According to DFT-r2SCAN, a Ga atom (bonded to 4 O; 2.77 Å from the defect) at interstitial H (charge -1; as a hydroxyl; nearest metals Zn at 2.5 Å, Ga at 2.6 Å, Zn at 2.6 Å, Ga at 2.8 Å and In at 2.8 Å) in a-InGaZnO4 obtained at a quenching rate of 270 K ps⁻¹ (remark: not checked against measurements; a learned potential made the glass; it may ionize in a larger cell; metals trap two of the electrons, and in HSE06 such forms are almost never as stable as charge +1; without the cell's charged background, about 0.2 eV higher per unit of positive charge; with the core hole its sign may differ) has an initial-state ΔBE(Ga 1s) vs. the Ga mean in the defect-free film of -0.21 eV and a Ga 1s BE shift (initial state only, same atom, defective minus pristine) of 0.02 eV. At the DFT-r2SCAN level, a Ga atom (bonded to 4 O; to 5 O without the defect; 3.41 Å from the defect) at interstitial H (charge -1; as a hydroxyl; nearest metals Ga at 2.4 Å, Zn at 2.5 Å, In at 3.1 Å, Ga at 3.4 Å and Zn at 3.7 Å) in a-In–Ga–Zn–O with cation ratio In:Ga:Zn = 1:3:2 (remark: not checked against measurements; a learned potential made the glass; it may ionize in a larger cell; metals trap two of the electrons, and in HSE06 such forms are almost never as stable as charge +1; without the cell's charged background, about 0.2 eV higher per unit of positive charge; with the core hole its sign may differ) shows an initial-state ΔBE(Ga 1s) vs. the Ga mean in the defect-free film of -0.04 eV and a Ga 1s BE shift (initial state only, same atom, defective minus pristine) of -0.19 eV. At the DFT-r2SCAN level, a Ga atom (bonded to 5 O; 3.98 Å from the defect) at an O vacancy (charge 0; the missing O was bonded to 3 In; nearest metals In at 1.3 Å, In at 1.9 Å, In at 2.5 Å, In at 3.6 Å and In at 3.6 Å) in a-In–Ga–Zn–O with cation ratio In:Ga:Zn = 10:1:1 (remark: not checked against measurements; a learned potential made the glass; includes a lasting rearrangement of the glass; with the core hole its sign may differ) shows an initial-state ΔBE(Ga 1s) vs. the Ga mean in the defect-free film of -0.07 eV and a Ga 1s BE shift (initial state only, same atom, defective minus pristine) of 0.02 eV. According to DFT-r2SCAN, a Ga atom (bonded to 4 O; to 5 O without the defect; 2.60 Å from the defect) at an O vacancy (charge 0; the missing O was bonded to 1 Ga and 3 Zn; nearest metals Zn at 1.5 Å, Zn at 1.6 Å, Zn at 1.9 Å, Ga at 2.6 Å and Zn at 3.1 Å) in a-In–Ga–Zn–O with cation ratio In:Ga:Zn = 1:3:6 (remark: not checked against measurements; a learned potential made the glass; includes a lasting rearrangement of the glass; with the core hole its sign may differ) has an initial-state ΔBE(Ga 1s) vs. the Ga mean in the defect-free film of 0.38 eV and a Ga 1s BE shift (initial state only, same atom, defective minus pristine) of 0.14 eV. According to DFT-r2SCAN, a Ga atom (bonded to 4 O; 3.28 Å from the defect) at an O vacancy holding one H (charge +1; as H on metal; the missing O was bonded to 3 Ga; nearest metals Ga at 1.8 Å, Ga at 1.8 Å, Ga at 2.6 Å, Ga at 3.1 Å and Ga at 3.4 Å) in amorphous Ga2O3 (a-Ga2O3) (remark: not checked against measurements; a learned potential made the glass; without the cell's charged background, about 0.2 eV higher per unit of positive charge; with the core hole its sign may differ) has an initial-state ΔBE(Ga 1s) vs. the Ga mean in the defect-free film of 0.03 eV and a Ga 1s BE shift (initial state only, same atom, defective minus pristine) of 0.13 eV. According to DFT-r2SCAN, a Ga atom (bonded to 4 O; 3.97 Å from the defect) at interstitial H (charge +1; as a hydroxyl; nearest metals Ga at 2.4 Å, Zn at 2.5 Å, Ga at 3.2 Å, In at 3.3 Å and In at 3.6 Å) in a-In–Ga–Zn–O with cation ratio In:Ga:Zn = 1:1:2 (remark: not checked against measurements; a learned potential made the glass; without the cell's charged background, about 0.2 eV higher per unit of positive charge; with the core hole its sign may differ) has an initial-state ΔBE(Ga 1s) vs. the Ga mean in the defect-free film of -0.31 eV and a Ga 1s BE shift (initial state only, same atom, defective minus pristine) of 0.02 eV. At the DFT-r2SCAN level, a Ga atom (bonded to 4 O; 2.55 Å from the defect) at interstitial H (charge -1; as H on metal; nearest metals Ga at 1.7 Å, Ga at 2.0 Å, Ga at 2.5 Å, Zn at 2.9 Å and Ga at 3.1 Å) in amorphous Ga-Zn-O with Ga:Zn = 5:1 (remark: not checked against measurements; a learned potential made the glass; usually not the lowest form at this charge; without the cell's charged background, about 0.2 eV higher per unit of positive charge; with the core hole its sign may differ) shows an initial-state ΔBE(Ga 1s) vs. the Ga mean in the defect-free film of 0.34 eV and a Ga 1s BE shift (initial state only, same atom, defective minus pristine) of -0.20 eV. According to DFT-r2SCAN, a Ga atom (bonded to 4 O; 3.62 Å from the defect) at an O vacancy holding one H (charge +1; as H on metal; the missing O was bonded to 2 Ga and 2 Zn; nearest metals Ga at 1.7 Å, Zn at 2.5 Å, Zn at 2.7 Å, Zn at 3.4 Å and Ga at 3.6 Å) in amorphous Ga-Zn-O with Ga:Zn = 1:2 (remark: not checked against measurements; a learned potential made the glass; includes a lasting rearrangement of the glass; without the cell's charged background, about 0.2 eV higher per unit of positive charge; with the core hole its sign may differ) has an initial-state ΔBE(Ga 1s) vs. the Ga mean in the defect-free film of -0.29 eV and a Ga 1s BE shift (initial state only, same atom, defective minus pristine) of -0.39 eV. According to DFT-r2SCAN, a Ga atom (bonded to 4 O; 3.03 Å from the defect) at interstitial H (charge -1; as a hydroxyl; nearest metals Zn at 2.4 Å, Zn at 2.4 Å, In at 2.6 Å, In at 2.7 Å and In at 2.9 Å) in amorphous In-Ga-Zn oxide (In:Ga:Zn = 3:1:2) (remark: not checked against measurements; a learned potential made the glass; the structure isn't a minimum in HSE06; it may ionize in a larger cell; metals trap two of the electrons, and in HSE06 such forms are almost never as stable as charge +1; includes a lasting rearrangement of the glass; without the cell's charged background, about 0.2 eV higher per unit of positive charge; with the core hole its sign may differ) has an initial-state ΔBE(Ga 1s) vs. the Ga mean in the defect-free film of -0.45 eV and a Ga 1s BE shift (initial state only, same atom, defective minus pristine) of -0.53 eV. At the DFT-r2SCAN level, a Ga atom (with a share of the trapped electrons; neighbours O at 1.95, 1.98 and 2.02 Å; nearest metal In at 2.84 Å; 4.28 Å from the defect) at an O vacancy holding one H (charge -1; as H on metal; the missing O was bonded to 1 In and 2 Ga; nearest metals Ga at 1.6 Å, Ga at 2.2 Å, In at 2.5 Å, Ga at 2.7 Å and Ga at 3.5 Å) in a-In–Ga–Zn–O with cation ratio In:Ga:Zn = 2:3:1 (remark: not checked against measurements; a learned potential made the glass; it may ionize in a larger cell; metals trap two of the electrons, and in HSE06 such forms are almost never as stable as charge +1; without the cell's charged background, about 0.2 eV higher per unit of positive charge; with the core hole its sign may differ) shows an initial-state ΔBE(Ga 1s) vs. the Ga mean in the defect-free film of 0.12 eV and a Ga 1s BE shift (initial state only, same atom, defective minus pristine) of -0.12 eV. At the DFT-r2SCAN level, a Ga atom (bonded to 6 O; 2.51 Å from the defect) at interstitial H (charge +1; as a hydroxyl; nearest metals Ga at 2.5 Å, Ga at 2.5 Å, Ga at 2.7 Å, Ga at 3.3 Å and Ga at 3.5 Å) in amorphous In-Ga-O with In:Ga = 1:2 (remark: not checked against measurements; a learned potential made the glass; without the cell's charged background, about 0.2 eV higher per unit of positive charge; with the core hole its sign may differ) shows an initial-state ΔBE(Ga 1s) vs. the Ga mean in the defect-free film of 0.00 eV and a Ga 1s BE shift (initial state only, same atom, defective minus pristine) of 0.12 eV. At the DFT-r2SCAN level, a Ga atom (bonded to 4 O; 2.54 Å from the defect) at an O vacancy holding one H (charge -1; as H on metal; the missing O was bonded to 1 In and 2 Ga; nearest metals In at 1.5 Å, Ga at 1.7 Å, Ga at 2.7 Å, Ga at 3.5 Å and In at 3.7 Å) in amorphous In-Ga-O with In:Ga = 1:1 (remark: not checked against measurements; a learned potential made the glass; metals trap two of the electrons, and in HSE06 such forms are almost never as stable as charge +1; without the cell's charged background, about 0.2 eV higher per unit of positive charge; with the core hole its sign may differ) shows an initial-state ΔBE(Ga 1s) vs. the Ga mean in the defect-free film of -0.15 eV and a Ga 1s BE shift (initial state only, same atom, defective minus pristine) of -0.22 eV. At the DFT-r2SCAN level, a Ga atom (bonded to 4 O; 2.83 Å from the defect) at interstitial H (charge -1; as a hydroxyl; nearest metals Ga at 2.5 Å, Ga at 2.6 Å, Zn at 2.6 Å, In at 2.8 Å and Ga at 2.8 Å) in a-In–Ga–Zn–O with cation ratio In:Ga:Zn = 1:2:1 (remark: not checked against measurements; a learned potential made the glass; it may ionize in a larger cell; metals trap two of the electrons, and in HSE06 such forms are almost never as stable as charge +1; without the cell's charged background, about 0.2 eV higher per unit of positive charge; with the core hole its sign may differ) shows an initial-state ΔBE(Ga 1s) vs. the Ga mean in the defect-free film of -0.26 eV and a Ga 1s BE shift (initial state only, same atom, defective minus pristine) of 0.03 eV. According to DFT-r2SCAN, a Ga atom (bonded to 4 O; 3.85 Å from the defect) at interstitial H (charge +1; as a hydroxyl; nearest metals In at 2.6 Å, Ga at 2.6 Å, In at 2.8 Å, In at 3.1 Å and In at 3.1 Å) in a-In–Ga–Zn–O with cation ratio In:Ga:Zn = 3:2:1 (remark: not checked against measurements; a learned potential made the glass; includes a lasting rearrangement of the glass; without the cell's charged background, about 0.2 eV higher per unit of positive charge; with the core hole its sign may differ) has an initial-state ΔBE(Ga 1s) vs. the Ga mean in the defect-free film of -0.06 eV and a Ga 1s BE shift (initial state only, same atom, defective minus pristine) of -0.10 eV. According to DFT-r2SCAN, a Ga atom (bonded to 4 O; 3.00 Å from the defect) at an O vacancy (charge 0; the missing O was bonded to 2 In and 1 Ga; nearest metals Ga at 1.6 Å, In at 2.2 Å, In at 2.6 Å, Ga at 3.0 Å and In at 3.6 Å) in amorphous In-Ga-O with In:Ga = 3:1 (remark: not checked against measurements; a learned potential made the glass; with the core hole its sign may differ) has an initial-state ΔBE(Ga 1s) vs. the Ga mean in the defect-free film of 0.05 eV and a Ga 1s BE shift (initial state only, same atom, defective minus pristine) of 0.03 eV.